Simulation summary

Crystal; Symmetry; Case; Functional; Result
Ta6C5; C2/m; -; r²SCAN+rVV10; atomic volume 11.9 Å3/atom
trigonal Bi2STeCl2; P3m1; Sb_Te defect, 25% Sb; r²SCAN+D3(BJ); cell parameter a 4.098 Å